Calculated properties

* quartz (SiO2) (No. 154), sulfur atom occupying an oxygen lattice site complexed with a tin atom occupying a silicon lattice site, minimum-energy configuration at every charge state: DD-r2SCAN (remark: not checked against measurements) ε(+/0) − Ev 3.01 eV, ∂(ε(+1/0) − E_VBM)/∂P 101 meV/GPa, d[EC − ε(+1/0)]/dP 28 meV/GPa
* Fd-3m germanium host with vanadium impurities at 3.12% occupancy of the Ge site (1.4×10²¹ cm⁻³), periodic dopants in the neutral charge state, undoped r2SCAN lattice vectors, spin-orbit effects omitted, bottom of the conduction band taken at L: LAK on r2SCAN geometries (remark: the same calculation in HSE06 missed its lab check) computed ΔEg on doping (host-like band edges) 0.300 eV
* a shorted capacitor of wurtzite AlN (0001) between Pt(111) electrodes, 8 cation planes thick, fcc Pt strained to fit the film, abrupt single-domain model, with 1 N removed and 1 O added for each outermost cation at its top interface, polarized away from the top interface, planes counted from the interface that the polarization points away from: r2SCAN+rVV10 (remark: not checked against measurements; an electrode reconstructed) layer-projected DOS at the Fermi energy, cation layer 7 0.0042 per eV per cation, layer-projected DOS at the Fermi energy, cation layer 8 0.0089 per eV per cation
* 3C-SiC, tungsten atom occupying a silicon lattice site, 3C polytype, charge 0, spin 1, about Td symmetry, nucleus: Si with 4 C at 1.89 Å, 4.36 Å from the atom with the most spin, mean of 6 alike: DFT-HSE06 (remark: the isotropic part lacks core polarization) ²⁹Si principal hyperfine coupling constant (smallest in magnitude) -0.89 MHz, intermediate-magnitude principal value of the ²⁹Si hyperfine tensor -0.89 MHz, largest-magnitude principal value of the ²⁹Si hyperfine tensor -1.42 MHz
* AlN(10-10), with one NH2 on each top Al and one H on each top N, surface N atom (bonded to 2 H and Al, and to Zr of the adsorbate; 0.1 Å above the adsorbate-free surface's top heavy atom; one of 2 alike) beside intact adsorbed ZrCl4, coverage 1.08 per nm²: r2SCAN on r2SCAN+rVV10 geometries net Bader charge of the nitrogen atom in the ground state -1.56 e, final-state Bader charge of N, including the core-hole charge -1.42 e
* α-Al2O3 (R-3c), C on O's site next to Hf on Al's site, charge +1, atom: C with 1 O at 1.73 Å, 3 Al at 1.97 to 2.01 Å and 1 Hf at 2.17 Å, part of the defect: PBEsol ΔSCF on r2SCAN geometries (remark: such values missed their lab check; less sure, as charge may have moved towards the hole) C 1s core-level shift with respect to C_Al in the +1 charge state -7.74 eV
* amorphous Ga-Zn oxide (Ga:Zn = 1:5), O atom (bonded to 1 Ga and 3 Zn; 3.02 Å from the defect) at interstitial H (charge -1; as a hydroxyl; nearest metals Zn at 2.4 Å, Zn at 2.4 Å, Zn at 2.5 Å, Ga at 2.6 Å and Zn at 2.8 Å): LAK on r2SCAN geometries (remark: such values missed their lab check; a learned potential made the glass; metals trap two of the electrons, and in HSE06 such forms are almost never as stable as charge +1) NQCC C_Q for ¹⁷O 4.54 MHz
* Ga3AlP4 (P-43m), interstitial Cl, an ordered alloy: DFT-HSE06 (remark: a lower state may be missing; this method missed its lab check) highest thermodynamically stable charge state 1 e, minimum stable charge state -1 e
* a Si dangling bond (backed by three N) near the interface of Si3N4 on the polar faces of Al0.25Ga0.75N, 1.0 Å into the amorphous Si3N4 from interface 2, the N face, (000-1), of Al0.25Ga0.75N against Si3N4, total charge 0, reaction: Si-H + HCl → Si-Cl + H2: r2SCAN+rVV10 (remark: one path at one site in one model; not checked against measurements) barrier for the forward reaction 0.62 eV, reverse energy barrier 0.69 eV, ΔE_rxn -0.07 eV
* gaseous TaH2Cl3, name: trichlorodihydridotantalum: G0W0@ωB97X-D3(BJ)//ωB97X-D3(BJ) (remark: not checked against measurements) binding energy of occupied level 7, counted from the highest, with levels of like energy grouped 14.3 eV, binding energy of occupied level 8, counted from the highest, with levels of like energy grouped 14.8 eV, binding energy of occupied level 9, counted from the highest, with levels of like energy grouped 25.0 eV, binding energy of occupied level 10, counted from the highest, with levels of like energy grouped 25.5 eV
* reaction of the H2PO4⁻ anion with MoO2(OH)–OMoO2OH (model compound for MoO3) that cleaves the Mo–O linkage in water, 1 M etchant, 3 more waters treated explicitly, bond from the metal to the incoming group forms first: r2SCAN-D4/SMD//B3LYP-D4 (remark: this method missed its lab check; the change with temperature is unreliable; the metal has fewer neighbors than in many solids, so may react far more easily than its film; the metal may hold too few waters; ωB97M-V's barriers on metals are below measured ones; forms with a further bridge, which can be much lower, were left out) log10 of the per-bond transition state theory rate in s⁻¹ at 80 °C in 1 M etchant 7.3, log10 of the per-bond transition state theory rate in s⁻¹ at 160 °C in 1 M etchant 8.3
* a free-standing (111) film of 6 cation layers cut from cubic (fluorite, Fm-3m) CeO2, 1×2 cell, bare, doped with 1 Hf for Ce per 102 Å² cell, dopants in the second cation layer: r2SCAN+rVV10 (remark: not checked against measurements) mean Δ bond vector, doped vs undoped, in cation layer 1 from the dopant-side face 0.03 angstrom, mean Δ bond vector, doped vs undoped, in cation layer 2 from the dopant-side face 0.05 angstrom, mean Δ bond vector, doped vs undoped, in cation layer 3 from the dopant-side face 0.02 angstrom, mean Δ bond vector, doped vs undoped, in cation layer 4 from the dopant-side face 0.01 angstrom, mean Δ bond vector, doped vs undoped, in cation layer 5 from the dopant-side face 0.00 angstrom, mean Δ bond vector, doped vs undoped, in cation layer 6 from the dopant-side face 0.00 angstrom
* GaN, iridium interstitial defect, charge 0, spin 1/2, about Cs symmetry, nucleus: Ir with 3 N at 1.99 to 2.44 Å and 5 Ga at 2.21 to 2.58 Å, part of the defect and with the most spin: PBEsol on HSE06 geometries (remark: transition-metal guests' couplings missed their lab check; the orbital term is left out, and may be large; the isotropic part lacks core polarization) anisotropic ¹⁹³Ir hyperfine constant b (A∥ = a + 2b) -16.1 MHz
* monoclinic ZrO2 (No. 14), chlorine atom occupying an oxygen lattice site complexed with a magnesium atom occupying a zirconium lattice site, minimum-energy configuration at every charge state: DFT-HSE06 (remark: not checked against measurements) lowest principal value of the force dipole tensor at defect charge q = -1, Fermi level at the top of the valence band (positive when it dilates the crystal) 0.4 eV, intermediate principal double-force moment of the defect (elastic dipole, positive = expansive), charge -1, Fermi level at the top of the valence band 12.9 eV, P_max(q = -1, EF = E_VBM), largest eigenvalue of the elastic dipole tensor (positive = expansion) 16.7 eV
* the aqueous reaction CH3C(O)OOH + SiF3(Si(GeH3)(SiH3)2) → CH3COOH + SiF3(OSi(GeH3)(SiH3)2), undissociated molecules at 1 mol/L in pure water, no explicit solvent: LC-ωPBE-D3(BJ)/SMD//B3LYP-D4 (remark: checked against only a few measurements) ΔG of reaction (25 °C) -492.6 kJ mol⁻¹
* the aqueous cleavage of the Ge-Ge bond of Ge(OH)F2-GeH3 (a cluster model of germanium) by HF2⁻, 3 further explicit waters, etchant at 1 mol/L, associative path: r2SCAN-D4/SMD//B3LYP-D4 (remark: this method missed its lab check; the change with temperature is unreliable; B3LYP-D4 and ωB97M-V disagree, so the saddle may be misplaced; ωB97M-V's barriers for Ge and SiGe are far above those from measured etch rates) log10 of the per-bond transition state theory rate in s⁻¹ at 80 °C in 1 M etchant -6.5